Calculated properties

Calculations on an In atom (bonded to 4 O and 1 H; to 4 O without the defect; 2.03 Å from the defect) at an O vacancy holding one H (charge -1; as H on metal; the missing O was bonded to 2 In and 2 Zn; nearest metals Zn at 1.9 Å, In at 2.1 Å, In at 2.1 Å, Zn at 2.5 Å and In at 3.2 Å) in amorphous In-Ga-Zn oxide (In:Ga:Zn = 5:1:6) with r²SCAN (remark: not checked against measurements; a learned potential made the glass; it may ionize in a larger cell; metals trap two of the electrons, and in HSE06 such forms are almost never as stable as charge +1; without the cell's charged background, about 0.2 eV higher per unit of positive charge; with the core hole its sign may differ) yield an initial-state indium 1s core-electron binding energy minus its mean value in the film without defects of 0.62 eV and a change in the atom's initial-state In 1s binding energy on introducing the defect of 0.39 eV.
With PBEsol on HSE06 geometries, we obtain for the Ti_i defect in alpha-GaN (charge +1, spin 3/2, about C3v symmetry, nucleus: Ga with 4 N at 1.94 to 1.95 Å, 5.63 Å from the atom with the most spin, mean of 3 alike) (remark: the ground state is unsure; the isotropic part lacks core polarization) an isotropic hyperfine parameter a(⁶⁹Ga) of 11.2 MHz and a Ga-69 dipolar hyperfine constant A_dip (A∥ = A_iso + 2A_dip) of 0.12 MHz.